r²SCAN + spin-orbit coupling run on monoclinic C₃H₉NOSi [P2₁/c] finished: spin splitting of the valence band = 0.00 meV, coefficient α of the SOC-induced valence-band spin splitting = 0.00 eV Å, spin splitting of the conduction band = 0.00 meV, spin-splitting coefficient αCB = 0.00 eV Å
r²SCAN + spin-orbit coupling run on rhombohedral CoGeTe₃ [R3̄] finished: spin splitting of the valence band = 0.00 meV, coefficient α of the SOC-induced valence-band spin splitting = 0.00 eV Å, spin splitting of the conduction band = 0.00 meV, spin-splitting coefficient αCB = 0.00 eV Å
r²SCAN + spin-orbit coupling run on monoclinic KNbS₆ [Cc] finished: spin splitting of the valence band = 5 meV, spin splitting of the conduction band = 12 meV
r²SCAN + spin-orbit coupling run on RbSnSbTe3 [P21/m] finished: spin splitting of the valence band = 0.00 meV, coefficient α of the SOC-induced valence-band spin splitting = 0.00 eV Å, spin splitting of the conduction band = 0.00 meV, spin-splitting coefficient αCB = 0.00 eV Å
r²SCAN + spin-orbit coupling run on ZnIn2SnCl6 [P1] finished: spin splitting of the valence band = 14 meV, spin splitting of the conduction band = 140 meV
r²SCAN + spin-orbit coupling run on Sr4Al6O12(SO4) [I-43m] finished: spin splitting of the valence band = 0.00 meV, spin splitting of the conduction band = 0.00 meV
r²SCAN + spin-orbit coupling run on monoclinic C₁₄H₁₈Cl₂N₂O₂Pd [P2₁/c] finished: spin splitting of the valence band = 0.00 meV, coefficient α of the SOC-induced valence-band spin splitting = 0.00 eV Å, spin splitting of the conduction band = 0.00 meV, spin-splitting coefficient αCB = 0.00 eV Å
r²SCAN + spin-orbit coupling run on triclinic PtTeCl₂ [P1̄] finished: spin splitting of the valence band = 0.00 meV, coefficient α of the SOC-induced valence-band spin splitting = 0.00 eV Å, spin splitting of the conduction band = 0.00 meV, spin-splitting coefficient αCB = 0.00 eV Å
r²SCAN + spin-orbit coupling run on orthorhombic Na₃RaAs₂ [Immm] finished: spin splitting of the valence band = 0.00 meV, coefficient α of the SOC-induced valence-band spin splitting = 0.00 eV Å, spin splitting of the conduction band = 0.00 meV, spin-splitting coefficient αCB = 0.00 eV Å
r²SCAN + spin-orbit coupling run on orthorhombic SrSe₃ [Aea2] finished: spin splitting of the valence band = 2 meV, coefficient α of the SOC-induced valence-band spin splitting = 0.11 eV Å, spin splitting of the conduction band = 5 meV, spin-splitting coefficient αCB = 0.17 eV Å
r²SCAN + spin-orbit coupling run on C3H8INO2 [P21/c] finished: spin splitting of the valence band = 0.00 meV, coefficient α of the SOC-induced valence-band spin splitting = 0.00 eV Å, spin splitting of the conduction band = 0.00 meV, spin-splitting coefficient αCB = 0.00 eV Å
r²SCAN + spin-orbit coupling run on Ba2NiH4 [C2/c] finished: spin splitting of the valence band = 0.00 meV, coefficient α of the SOC-induced valence-band spin splitting = 0.00 eV Å, spin splitting of the conduction band = 0.00 meV, spin-splitting coefficient αCB = 0.00 eV Å
r²SCAN + spin-orbit coupling run on triclinic C₂₈H₈F₁₀S₄ [P1̄] finished: spin splitting of the valence band = 0.00 meV, coefficient α of the SOC-induced valence-band spin splitting = 0.00 eV Å, spin splitting of the conduction band = 0.00 meV, spin-splitting coefficient αCB = 0.00 eV Å
r²SCAN + spin-orbit coupling run on monoclinic C₁₈H₃₈N₄O₇ [C2] finished: spin splitting of the valence band = 0.00 meV, spin splitting of the conduction band = 0.00 meV
r²SCAN + spin-orbit coupling run on Cs2RaBr4 [I-42d] finished: spin splitting of the valence band = 0.00 meV, spin splitting of the conduction band = 0.00 meV
r²SCAN + spin-orbit coupling run on Ba3P2 [I-42d] finished: spin splitting of the valence band = 0.00 meV, spin splitting of the conduction band = 0.00 meV
r²SCAN + spin-orbit coupling run on KRaSiO3(OH) [P21] finished: spin splitting of the valence band = 55 meV, coefficient α of the SOC-induced valence-band spin splitting = 0.27 eV Å, spin splitting of the conduction band = 0.00 meV
r²SCAN + spin-orbit coupling run on Bi2ZnS4 [C2/m] finished: spin splitting of the valence band = 0.00 meV, coefficient α of the SOC-induced valence-band spin splitting = 0.00 eV Å, spin splitting of the conduction band = 0.00 meV, spin-splitting coefficient αCB = 0.00 eV Å
r²SCAN + spin-orbit coupling run on orthorhombic Ba₃InSb₃ [Cmce] finished: spin splitting of the valence band = 0.00 meV, coefficient α of the SOC-induced valence-band spin splitting = 0.00 eV Å, spin splitting of the conduction band = 0.00 meV, spin-splitting coefficient αCB = 0.00 eV Å
r²SCAN + spin-orbit coupling run on rhombohedral Cs₂Rb₂ZnBi₂ [R3̄m] finished: spin splitting of the valence band = 0.00 meV, coefficient α of the SOC-induced valence-band spin splitting = 0.00 eV Å, spin splitting of the conduction band = 0.00 meV, spin-splitting coefficient αCB = 0.00 eV Å
r²SCAN + spin-orbit coupling run on triclinic Rb₂Sb₄S₇ [P1̄] finished: spin splitting of the valence band = 0.00 meV, coefficient α of the SOC-induced valence-band spin splitting = 0.00 eV Å, spin splitting of the conduction band = 0.00 meV, spin-splitting coefficient αCB = 0.00 eV Å
r²SCAN + spin-orbit coupling run on C12H11NO2S2 [P-1] finished: spin splitting of the valence band = 0.00 meV, coefficient α of the SOC-induced valence-band spin splitting = 0.00 eV Å, spin splitting of the conduction band = 0.00 meV, spin-splitting coefficient αCB = 0.00 eV Å
r²SCAN + spin-orbit coupling run on Ba3TiO5 [I4/mcm] finished: spin splitting of the valence band = 0.00 meV, coefficient α of the SOC-induced valence-band spin splitting = 0.00 eV Å, spin splitting of the conduction band = 0.00 meV, spin-splitting coefficient αCB = 0.00 eV Å
r²SCAN + spin-orbit coupling run on orthorhombic Ag₂SnTeSe₂ [Cmc2₁] finished: spin splitting of the valence band = 12 meV, coefficient α of the SOC-induced valence-band spin splitting = 0.70 eV Å, spin splitting of the conduction band = 0.00 meV, spin-splitting coefficient αCB = 0.42 eV Å
r²SCAN + spin-orbit coupling run on Sc2VO4(AsO4) [I-4m2] finished: spin splitting of the valence band = 0.00 meV, spin splitting of the conduction band = 0.00 meV
r²SCAN + spin-orbit coupling run on C9H8N2O7 [Fdd2] finished: spin splitting of the valence band = 0.00 meV, spin splitting of the conduction band = 0.00 meV
r²SCAN + spin-orbit coupling run on monoclinic C₁₃H₁₀N₂O₄ [P2₁] finished: spin splitting of the valence band = 0.00 meV, spin splitting of the conduction band = 0.00 meV
r²SCAN + spin-orbit coupling run on monoclinic RbGeI₂Br [Cm] finished: spin splitting of the valence band = 0.00 meV, coefficient α of the SOC-induced valence-band spin splitting = 0.27 eV Å, spin splitting of the conduction band = 27 meV, spin-splitting coefficient αCB = 0.93 eV Å
r²SCAN + spin-orbit coupling run on orthorhombic LiHSeO₃ [P2₁2₁2₁] finished: spin splitting of the valence band = 1 meV, spin splitting of the conduction band = 4 meV
r²SCAN + spin-orbit coupling run on Cs2ZrSb2 [Ibam] finished: spin splitting of the valence band = 0.00 meV, coefficient α of the SOC-induced valence-band spin splitting = 0.00 eV Å, spin splitting of the conduction band = 0.00 meV, spin-splitting coefficient αCB = 0.00 eV Å
r²SCAN + spin-orbit coupling run on monoclinic C₁₀H₁₈Cl₂O₂ [P2₁] finished: spin splitting of the valence band = 0.00 meV, spin splitting of the conduction band = 0.00 meV
r²SCAN + spin-orbit coupling run on monoclinic C₁₀H₂₀ClNO₃ [Cc] finished: spin splitting of the valence band = 19 meV, spin splitting of the conduction band = 0.00 meV